First-principles data

transition-state theory on r2SCAN+rVV10 gives the reaction [C6H4N3]* + Ru(EtCp)2 → EtCp* + [C6H4N3]Ru(EtCp) (Ru(EtCp)2 = bis(ethylcyclopentadienyl)ruthenium) at a full inhibitor layer of benzotriazole (bound by benzotriazole + OH* → C6H4N3* + H2O; 2.1 per nm²) on amorphous SiO2 with 4.1 OH per nm² (1.45 nm² cell, gas at 10 Pa) (remark: not checked against measurements; a higher saddle may lie on the way; from a constrained structure, not a true saddle; one patch of a glass that a learned potential made; the slab has a lower form; with estimated vibrations) a log10(net TOF / s⁻¹) at 150 °C, without competing reactions of -45.3, a log10(net TOF / s⁻¹) at 250 °C, without competing reactions of -37.3 and a log10(net TOF / s⁻¹) at 350 °C, without competing reactions of -31.8.

transition-state theory on ωB97M-V//r2SCAN+rVV10 predicts that the reaction Ru(tmm)(CO)2* + H2 → Ru(tmm)(CO)2(H2) (which leaves the surface) on amorphous Si3N4 with 4.3 NH2 and 4.3 NH per nm², carrying the product of Ru(tmm)(CO)3 → Ru(tmm)(CO)2* + CO (1.16 nm² periodic slab, gas held at 10 Pa) (remark: not checked against measurements; a higher saddle may lie on the way; its edge-sharing tetrahedra may be unusually reactive; one patch of a glass that a learned potential made; the slab has a lower form) has a log10(net TOF / s⁻¹) at 150 °C, without competing reactions of -6.7, a log10(net TOF / s⁻¹) at 250 °C, without competing reactions of -4.6, a log10(net TOF / s⁻¹) at 350 °C, without competing reactions of -3.1 and a log10(net TOF / s⁻¹) at 450 °C, without competing reactions of -2.0.